We ran RPBE//r²SCAN+rVV10 on the removal of one surface atom as H2O(g) on HCl/anatase-TiO2(001) (coverage 5.5 nm⁻², clean starting surface) (lateral cell area of 1.28 nm²) (remark: not checked against measurements; a rebuilt layer, which a real surface needn't reach; an upper bound; the starting surface has a lower form) and found that its E_rem, lowest value among the sites found, any ligands sourced from the surface is 0.56 eV.